DFT results

[DFT (PBEsol)] vanadium telluride V9Te8 in P1, Nb_V defect (site 1 of 9), 1 in every 18 substituted: density of electronic states g(E) within roughly 0.4 eV on either side of the Fermi level = 0.697 states/eV per atom
[HSE06+D3(BJ)] NbW2S3Se3 in Cm: density of electronic states g(E) within roughly 0.4 eV on either side of the Fermi level = 0.242 states/eV per atom
[DFT (PBEsol)] barium yttrium palladium oxide Ba2YPdO6 in Fm-3m, Zr_Y defect, 1 in every 4 substituted: density of electronic states g(E) within roughly 0.4 eV on either side of the Fermi level = 0.612 states/eV per atom
[r2SCAN+SOC] titanium indium sulfide Ti2InS in R-3m, Zr_Ti defect, 1 in every 14 substituted: density of electronic states g(E) within roughly 0.4 eV on either side of the Fermi level = 0.786 states/eV per atom
[HSE12s] intermetallic ZrTiZnGa in I-4m2, vanadium dopant on a Zr site, 1 in every 8 substituted: density of electronic states g(E) within roughly 0.4 eV on either side of the Fermi level = 0.569 states/eV per atom
[r2SCAN meta-GGA] indium gold arsenide InAuAs2 in C2/m: density of electronic states g(E) within roughly 0.4 eV on either side of the Fermi level = 0.225 states/eV per atom
[DFT (PBEsol)] intermetallic CaZnIn4 in Cmcm (remark: doubtful): density of electronic states g(E) within roughly 0.4 eV on either side of the Fermi level = 0.363 states/eV per atom
[rMGGAC] intermetallic HfPd14Al in P4/mmm, neutral V_Pd defect (site 3 of 5), 32-site supercell: density of electronic states g(E) within roughly 0.4 eV on either side of the Fermi level = 0.903 states/eV per atom
[DFT-LDA] intermetallic Ir4Ni in R-3m: density of electronic states g(E) within roughly 0.4 eV on either side of the Fermi level = 1.179 states/eV per atom
[rMS-RPBEl] intermetallic TiRhZn in Cmcm: density of electronic states g(E) within roughly 0.4 eV on either side of the Fermi level = 0.576 states/eV per atom
[r2SCAN meta-GGA] intermetallic Pd2CuSn in P4/mmm, Bi_Sn defect, 1 in every 8 substituted: density of electronic states g(E) within roughly 0.4 eV on either side of the Fermi level = 0.425 states/eV per atom
[MS-PBEl] titanium indium sulfide Ti3InS6 in P-3m1, P_S defect (site 1 of 3), 1 in every 18 substituted: density of electronic states g(E) within roughly 0.4 eV on either side of the Fermi level = 0.302 states/eV per atom